Calculations on interstitial F in the subsurface of Al-terminated RuAl(100) (7 F adatoms per cell (9.8 nm⁻²), the most weakly bound one moved to its preferred site between 2.15 and 4.3 Å deep while the rest remain adsorbed) with rev-vdW-DF2 (remark: this method missed its lab check on pure metals) yield a relative energy vs. surface F of 4.98 eV.
With RPBE on rescaled rev-vdW-DF2 geometries, we obtain for subsurface interstitial F under the Cu(110) surface (1.8 F atoms/nm², most stable site 2.15 to 4.3 Å deep) (remark: the same calculation in rev-vdW-DF2 missed its lab check on pure metals; a whole plane shifted sideways, so it may depend on the slab's size; metastable, as a structure with a displaced host atom lies lower; reference state: has an imaginary mode, so a lower structure may lie near) a relative energy vs. surface F of 3.15 eV.